First-principles data

Formula	Space group	Method	Remark	Mean electron effective mass [electron masses]
MgZn3SeTe2S	Pm	HISS	-	0.18
HfSn2GeO8	P2/m	r2SCAN meta-GGA	-	0.28
PbLi₂Se₂	P3̄m1, No. 164	r2SCAN meta-GGA	-	0.27
SrOCl	C2/m	r2SCAN+D3(BJ)	doubtful: it relaxed to a cell whose proportions differ from the given one's by over 8%	1.17
MgCd₄Se₂Te₃	Imm2, No. 44	r2SCAN meta-GGA	-	0.12
GaInCu₂O₄	C2/m, No. 12	PBEsol+U	-	0.33
InSc₅N₆	P2/m, No. 10	optPBE-vdW	-	0.30
CuGaSiSe4	I-4	r2SCAN+D3(BJ)	-	0.22
LiLuS2	I41/amd	LDA (VWN)	-	0.34
Sn₄TeSeS₆	R3m, No. 160	DFT-LDA	doubtful: the gap is so narrow that the bands may be inverted	0.42
Bi₂MgBa₂	Cmc2₁, No. 36	r2SCAN meta-GGA	-	0.13
CaSrCs₂Cl₆	Fm3̄m, No. 225	TASK	-	0.87
Zn₃HgCd₂S₆	P3m1, No. 156	DFT-LDA	-	0.09
GaInAs₂O₈	C2, No. 5	r2SCAN+D3(BJ)-ATM	-	0.44
CdBe₃Te₄	Cm, No. 8	r2SCAN meta-GGA	-	0.45
TiSiS₄	I4₁/amd, No. 141	r2SCAN meta-GGA	doubtful	1.58
PbSiTeO₆	P312, No. 149	r2SCAN meta-GGA	-	0.49
CdIn4Sb4S	R3m	HSE06 hybrid DFT	doubtful: the gap is so narrow that the bands may be inverted	0.03
BaSiF₆	R3̄, No. 148	vdW-DF3-opt1	-	0.54
Cd₄Br₃Cl₅	Pm, No. 6	r2SCAN+D4	-	0.35
WSeCl₄	P1̄, No. 2	HSE06+D3(BJ)	-	2.84
BeLiP	R3̄m, No. 166	DFT-LDA	-	0.32
Sn₆SiO₈	F4̄3m, No. 216	HISS	-	0.48
AuBS₂	P2₁, No. 4	DFT (PBEsol)	doubtful	0.69
LiRbTeBr₆	P312, No. 149	r2SCAN meta-GGA	-	1.76
HfZnLa₂O₆	R3̄, No. 148	r2SCAN meta-GGA	doubtful: two programs disagree under PBEsol	2.38
Zn5Ga2S8	I-4m2	DFT (PBEsol)	-	0.19
InSeI	C2/m, No. 12	rVV10	doubtful: it relaxed to a cell whose proportions differ from the given one's by over 8%	0.13
MgNa₂C₂O₆	R3̄m, No. 166	r2SCAN meta-GGA	-	0.88
BiBaSbO₆	P312, No. 149	WC	-	0.44
TaLaMg₂O₆	R3̄, No. 148	DFT (PBEsol)	doubtful	1.05
MgCdSi2Sb2P2	C2	HLE16	-	0.15